Ca2MgZn3 [No. 194], neutral Mg vacancy defect, 36-atom cell; r2SCAN; avg. 1NN radial relaxation around the defect (+ outward, − inward) -0.029 angstrom; maximum atomic displacement in the host lattice 0.079 angstrom
MgCd3Hg2Te6 [No. 156], neutral Te-on-Cd antisite defect (site 3 of 3), 36-atom cell; r2SCAN; avg. 1NN radial relaxation around the defect (+ outward, − inward) 0.179 angstrom; maximum atomic displacement in the host lattice 0.335 angstrom
ZnIn2VO6 [P1], neutral In vacancy (site 1 of 2), 30-atom cell; r2SCAN; avg. 1NN radial relaxation around the defect (+ outward, − inward) 0.103 angstrom; maximum atomic displacement in the host lattice 0.438 angstrom
CdZn3S3Te [No. 160], neutral Cd-on-Zn antisite defect, 32-atom cell; HSE06; avg. 1NN radial relaxation around the defect (+ outward, − inward) 0.150 angstrom; maximum atomic displacement in the host lattice 0.158 angstrom
VMo2NbS8 [No. 8], neutral S vacancy defect (site 8 of 8), 24-atom cell; rVV10; avg. 1NN radial relaxation around the defect (+ outward, − inward) 0.135 angstrom; maximum atomic displacement in the host lattice 0.481 angstrom
HfPt2Ag [P4/mmm], neutral Pt-on-Hf antisite, 32-atom cell; r2SCAN; avg. 1NN radial relaxation around the defect (+ outward, − inward) 0.027 angstrom; maximum atomic displacement in the host lattice 0.071 angstrom
1T-chromium ditelluride [No. 164], neutral Cr vacancy defect, 27-atom cell; rev-vdW-DF2; avg. 1NN radial relaxation around the defect (+ outward, − inward) -0.046 angstrom; maximum atomic displacement in the host lattice 0.078 angstrom
Ni5Si3 [No. 193], neutral Si vacancy defect, 32-atom cell; r2SCAN; avg. 1NN radial relaxation around the defect (+ outward, − inward) 0.007 angstrom; maximum atomic displacement in the host lattice 0.132 angstrom
Pd2SnTe3Se3 [No. 8], neutral Pd vacancy defect (site 1 of 2), 27-atom cell; PBEsol (remark: doubtful: the cell, or its vacuum, may be too small for this result); avg. 1NN radial relaxation around the defect (+ outward, − inward) 0.122 angstrom
NbNiSi2 [No. 129], neutral Si vacancy defect (8-fold site), 32-atom cell; PBEsol; avg. 1NN radial relaxation around the defect (+ outward, − inward) 0.000 angstrom; maximum atomic displacement in the host lattice 0.068 angstrom
WTi3O8 [No. 71], neutral Ti vacancy defect (site 2 of 2), 36-atom cell; r2SCAN; avg. 1NN radial relaxation around the defect (+ outward, − inward) 0.127 angstrom; maximum atomic displacement in the host lattice 0.182 angstrom
MnFeSi2 [No. 123], neutral Mn-on-Fe antisite defect, 32-atom cell; r2SCAN; avg. 1NN radial relaxation around the defect (+ outward, − inward) 0.052 angstrom; maximum atomic displacement in the host lattice 0.058 angstrom
In2GaBSb4 [No. 25], neutral Ga-on-In antisite defect, 32-atom cell; r2SCAN; avg. 1NN radial relaxation around the defect (+ outward, − inward) -0.125 angstrom; maximum atomic displacement in the host lattice 0.145 angstrom
Sn4Sb2TeSe [No. 42], neutral Te-on-Sn antisite defect (next to 2 Sb, 2 Se and 2 Te), 32-atom cell; r2SCAN; avg. 1NN radial relaxation around the defect (+ outward, − inward) 0.102 angstrom; maximum atomic displacement in the host lattice 0.473 angstrom
Ca2Pt4Zn3Ga [P-4m2], neutral Pt vacancy (site 1 of 3), 30-atom cell; r2SCAN; avg. 1NN radial relaxation around the defect (+ outward, − inward) -0.202 angstrom; maximum atomic displacement in the host lattice 0.209 angstrom
Mg2TiRh4In [P4/mmm], neutral Rh vacancy, 32-atom cell; r2SCAN; avg. 1NN radial relaxation around the defect (+ outward, − inward) -0.014 angstrom; maximum atomic displacement in the host lattice 0.099 angstrom
HfZr3O8 [No. 8], neutral Zr vacancy defect (site 3 of 3), 36-atom cell; r2SCAN; avg. 1NN radial relaxation around the defect (+ outward, − inward) 0.217 angstrom; maximum atomic displacement in the host lattice 0.451 angstrom
Nb6PtGe [No. 200], neutral Pt vacancy defect, 32-atom cell; r2SCAN; avg. 1NN radial relaxation around the defect (+ outward, − inward) -0.036 angstrom; maximum atomic displacement in the host lattice 0.046 angstrom
MgCu5Ga2 [P4/mmm], neutral Cu-on-Ga antisite (8-fold site), 32-atom cell; r2SCAN; avg. 1NN radial relaxation around the defect (+ outward, − inward) -0.022 angstrom; maximum atomic displacement in the host lattice 0.038 angstrom
AgHg2InSe4 [No. 121], neutral In vacancy defect, 32-atom cell; PBEsol; avg. 1NN radial relaxation around the defect (+ outward, − inward) -0.231 angstrom; maximum atomic displacement in the host lattice 0.240 angstrom
MoPd4 [No. 87], neutral Mo-on-Pd antisite defect, 30-atom cell; r2SCAN; avg. 1NN radial relaxation around the defect (+ outward, − inward) -0.020 angstrom; maximum atomic displacement in the host lattice 0.085 angstrom
ScTi2Ru3 [P4/mmm], neutral Ru vacancy (next to 6 Ru and 8 Ti), 54-atom cell; r2SCAN; avg. 1NN radial relaxation around the defect (+ outward, − inward) -0.015 angstrom; maximum atomic displacement in the host lattice 0.040 angstrom
MgCd2Zn4Te7 [No. 160], neutral Mg-on-Zn antisite defect (site 1 of 4), 42-atom cell; HSE06; avg. 1NN radial relaxation around the defect (+ outward, − inward) 0.098 angstrom; maximum atomic displacement in the host lattice 0.113 angstrom
Cd5HgTe6 [R3], neutral Te vacancy (site 3 of 4), 24-atom cell; r2SCAN; avg. 1NN radial relaxation around the defect (+ outward, − inward) -0.099 angstrom; maximum atomic displacement in the host lattice 1.730 angstrom
Mg6IrBi2 [P31m], neutral Bi-on-Mg antisite (9-fold site), 27-atom cell; PBEsol; avg. 1NN radial relaxation around the defect (+ outward, − inward) 0.088 angstrom; maximum atomic displacement in the host lattice 0.231 angstrom
ZrTi3Pd12 [P4/mmm], neutral Pd vacancy (site 2 of 5), 32-atom cell; r2SCAN; avg. 1NN radial relaxation around the defect (+ outward, − inward) -0.044 angstrom; maximum atomic displacement in the host lattice 0.075 angstrom
Fe2Pd7 [No. 69], neutral Pd vacancy defect (next to 4 Fe and 8 Pd), 27-atom cell; PBEsol; avg. 1NN radial relaxation around the defect (+ outward, − inward) -0.058 angstrom; maximum atomic displacement in the host lattice 0.108 angstrom
nickel carbide [No. 182], neutral C-on-Ni antisite defect, 24-atom cell; r2SCAN; avg. 1NN radial relaxation around the defect (+ outward, − inward) -0.546 angstrom; maximum atomic displacement in the host lattice 0.770 angstrom
Li2MgMnF6 [No. 146], neutral Mn-on-Mg antisite defect, 40-atom cell; r2SCAN; avg. 1NN radial relaxation around the defect (+ outward, − inward) 0.098 angstrom; maximum atomic displacement in the host lattice 0.138 angstrom
Sn2Ge3SeTe4 [Cm], neutral Te vacancy (site 3 of 4), 30-atom cell; r²SCAN+rVV10; avg. 1NN radial relaxation around the defect (+ outward, − inward) -0.185 angstrom; maximum atomic displacement in the host lattice 0.413 angstrom
Zr2Cu2P3 [No. 2], neutral P-on-Cu antisite defect (4-fold site), 28-atom cell; r2SCAN; avg. 1NN radial relaxation around the defect (+ outward, − inward) 0.053 angstrom; maximum atomic displacement in the host lattice 0.226 angstrom
Ga7N3As4 [No. 146], neutral Ga vacancy defect (site 3 of 3), 42-atom cell; r2SCAN (remark: doubtful: the result may have an error that comes from the set-up or the analysis); avg. 1NN radial relaxation around the defect (+ outward, − inward) 0.365 angstrom